Calculated properties

1. trinickel aluminide (Ni3Al) (Pm-3m), I at an interstitial site, another low site, I takes a site of Al and pushes that atom out, I next to 11 Ni, one Al atom moved from its own site to a site of Ni, host Ni displaced off the lattice sites, 0.32 Å from the nearest ideal Al site: PBEsol on rescaled r²SCAN geometries (remark: not checked against measurements; run without spin, though r2SCAN would give the crystal moments; the lowest interstitial has a host atom off its site, which may take a high barrier to reach; the small cell strains the interstitial, raising its energy) relative energy (above r2SCAN's most stable site, which has I next to 12 Ni, one Al atom moved from its own site to a site of Ni, host Ni displaced off the lattice sites; without zero-point energy) 0.05 eV
2. ZrSi2 (Cmcm), interstitial Ar, another low site, Ar takes a site of Si and pushes that atom out, Ar next to 2 Zr and 7 Si, host Si displaced off the lattice sites, 0.66 Å from the nearest ideal Si site: r²SCAN+rVV10 on rescaled r²SCAN geometries (remark: not checked against measurements) relative energy (above r2SCAN's most stable site, which has Ar next to 2 Zr and 7 Si, host Si displaced off the lattice sites; without zero-point energy) 0.03 eV
3. niobium trialuminide (NbAl3) (I4/mmm), Cl at an interstitial site, a further low-energy site, Cl surrounded by 3 Al and 2 Nb, offset 1.35 Å from the closest undisplaced Al position: r²SCAN+rVV10 on rescaled r²SCAN geometries (remark: not checked against measurements) relative energy (above r2SCAN's most stable site, which has Cl next to 5 Al and 1 Nb; without zero-point energy) 0.06 eV
4. cobalt disilicide (CoSi2) (Fm-3m), H at an interstitial site, a further low-energy site, H surrounded by 2 Si and 2 Co, offset 1.33 Å from the closest undisplaced Si position: r²SCAN (remark: not checked against measurements) relative energy (above r2SCAN's most stable site, which has H next to 1 Co; without zero-point energy) 0.17 eV